Calculated properties

* ordered LuAs₀.₅Sb₀.₅ (No. 166): SevenNet-l3i5 (machine-learned potential) formation energy -1.22 eV/atom